DFT results

one-shot HSE06 on r2SCAN+rVV10 orbitals and geometries run on vacuum-separated Hf0.5Zr0.5O2 (111) slab containing 2 cation planes and constructed from the nonpolar orthorhombic structure (space group Pbcn), indexed on a 4.9 × 5.7 × 5.2 Å cell, Hf and Zr in alternate planes, bare (remark: this method missed its lab check; it may have no barrier to the lower form; only metastable; the k-mesh can miss a band edge) finished: IE from the bulk valence band edge (higher-E_vac face) = 8.33 eV, ionization energy from the bulk VBM at the surface with the lower vacuum level = 8.11 eV